## Hg1 Pb4 S3 Se2 [R3m, no. 160]
DFT-PBEsol results
computed band gap: 0.36 eV

## Ag1 Pd1 Sr2 [P4/mmm, no. 123]
HISS results
elastic constant C13: 19.54 GPa
elastic constant C33: 53.96 GPa
elastic constant C44: 13.43 GPa
Poisson's ratio (Hill average): 0.294
longitudinal speed of sound in a polycrystal: 3.061 km/s
transverse speed of sound in a polycrystal: 1.653 km/s

## Cs1 Mn1 O4 Rb2 [I-4, no. 82]
r²SCAN+rVV10 results
mean electron mass: 1.34 m_e

## Cu1 Mo3 [Cmmm, no. 65]
DFT-PBEsol results
electron-phonon coupling constant λ: 0.459
electrons' mean free path at 300 K: 8.573 nm